We ran SevenNet-0 (machine-learned potential) on orthorhombic NbNiSi [Imm2, no. 44] and found that its Debye temperature Θ$_{D}$ from the average sound velocity is 347.9 K.
When triclinic C$_{8}$H$_{22}$N$_{2}$O$_{20}$ [P$\bar{1}$, no. 2] (at 1.5 GPa) is calculated with rVV10 (remark: doubtful: the cell's symmetry or starting geometry may have kept it from a lower structure), the electron effective mass is 8.44 m_e.
When tetragonal Nb$_{4}$Ru$_{3}$PtSi$_{8}$ [I$\bar{4}$2m, no. 121] is calculated with PET-OMat-S (machine-learned potential), the formation energy from the elements is -0.42 eV/atom.
We ran MACE-MPA-0 (machine-learned potential) on Pd3S [Cmcm] (-2% biaxial strain in the (010) plane) and found that its energy difference ΔE with respect to the unstrained lattice is 5.703 meV/atom and its average in-plane normal stress (+ tensile, − compressive) is -2.951 GPa.